Simulation summary

DFT (r2SCAN) predicts that Nb3In (Cmmm) has an electron-phonon interaction constant lambda of 0.836 and a 300 K electron mean free path of 3.401 nm.
DFT (r2SCAN) predicts that TiTaWRh (F-43m) has an electron-phonon interaction constant lambda of 0.151 and a 300 K electron mean free path of 18.70 nm.
DFT (r2SCAN) predicts that TaAlB (Cmcm) (in the unit cell of MoAlB) has an electron-phonon interaction constant lambda of 0.366 and a 300 K electron mean free path of 10.31 nm.
DFT (PBEsol) predicts that K2HfRuO6 (Fm-3m) (in the unit cell of K2NbRuO6) has an electron-phonon interaction constant lambda of 0.126 and a 300 K electron mean free path of 14.37 nm.